Task: estimate the r²SCAN result for Pu4MoO10 [R-3m].
Answer: nearest neighbours (Mo–O) 2.06 Å and nearest neighbours (Pu–O) 2.31 Å

Task: estimate the r²SCAN result for AlRhCoMn [F4̄3m].
Answer: permittivity at 633 nm (ε1) 8.3 and permittivity at 633 nm (ε2) 28